Simulation summary

## Zn2Cu4Y3 (No. 12), (110) surface plane, 11.6-Å-thick slab
HISS results
theoretical band-gap energy: 0.00 eV

## Pd4Pt4Sn (I4/mmm)
PBEsol+DMFT results
theoretical band-gap energy: 0.00 eV